crystal	space group	system	method	remark	result
MnCaCl4	P2/m	-	PBEsol+SOC	-	net magnetic moment μ 0.83 Bohr magnetons per atom
IrMoTi3(001) slab	Cmcm	6.6 Å film	MS0	-	density of states N(E) averaged over approximately EF ± 0.2 eV 0.888 states/eV per atom
palmierite-type Nb2Ba3O8	R-3m	-	AM05	-	calculated largest gap near EF 4.631 eV; calculated HOMO-LUMO gap 4.631 eV
In2PAs	P3m1	Te_P center (site 3 of 4), 1 in 12	DFT-PBEsol	doubtful	ΔE_sub 0.53 eV